Calculated properties

RPBE gives the hexagonal LaPdCu(10-11) surface [P-6m2] a H adsorption energy (RPBE) of -0.405 eV.